Calculated properties

Formula  Space group  System  Functional  Remark  Result
C2N2  Pbca  (001) surface  band alignment (HSE06, as a correction to r²SCAN+rVV10)  about 0.5 eV less on a face of like energy  limiting barrier from silicon by HSE06 0.73 eV; barrier for electrons from silicon by HSE06 at the most stable face 0.73 eV
(111)-oriented Sm2Pd5Cu5 surface  Cmmm, No. 65  -  DFT-r2SCAN  -  surface energy 1.49 J/m2